First-principles data

Formula  Method  Remark  Result
bimolecular gas-phase addition step Si$_{2}$H$_{6}$ + MoO$_{2}$Cl$_{2}$ → MoO(SiH$_{3}$O)(SiH$_{3}$)Cl$_{2}$  r2SCAN-D4//ωB97X-D3(BJ)  not checked against measurements  H(TS) − H(separated reactants) at 298 K on the singlet (S = 0) surface 126.0 kJ mol⁻¹
gas-phase reaction Rh(allyl)(CO)2 + NH3 → Rh(NH2)(CO)2 + propene  CCSD(T)//PBE0-D3(BJ)  not checked against measurements; the saddle lies below the separated products; the barrier from the reactants' complex may be much higher  ΔH‡ (298 K), one step, relative to separated reactants 82.7 kJ mol⁻¹